DFT results

Q: What does PBEsol on HSE06 geometries give for a hafnium–nitrogen defect pair (Hf_Zr–N_O) in monoclinic ZrO₂ (charge +2, spin 1/2, on the O site with 3 Zr at a mean 2.09 Å, about C1 symmetry, nucleus: Hf with 6 O at 2.06 to 2.25 Å and 1 N at 2.24 Å, part of the defect, 2.24 Å from the atom with the most spin) (remark: the isotropic part lacks core polarization)?
A: The ¹⁷⁷Hf isotropic hyperfine parameter a_iso is -12.7 MHz and the dipolar ¹⁷⁷Hf hyperfine coupling constant T (A∥ = a_iso + 2T) is -0.62 MHz.

Task: estimate the LAK on r2SCAN geometries result for an H atom (neighbours Zn at 1.75 Å (which has 2 O), In at 1.88 Å (5 O); nearest O at 2.55 and 2.62 Å) at an O vacancy holding one H (charge -1; as H on metal; the missing O was bonded to 1 In and 2 Zn; nearest metals Zn at 1.6 Å, Zn at 1.8 Å, In at 1.8 Å, In at 2.8 Å and Zn at 2.8 Å) in amorphous In-Ga-Zn oxide (In:Ga:Zn = 1:1:4) (remark: such values missed their lab check, which had only other elements; a learned potential made the glass; metals trap two of the electrons, and in HSE06 such forms are almost never as stable as charge +1).
Answer: ²H quadrupolar coupling constant (C_Q) 0.045 MHz and electric field gradient asymmetry parameter 0.58